NiCo4Zr5 (P4/mmm) by r²SCAN => net magnetization 0.00 Bohr magnetons per atom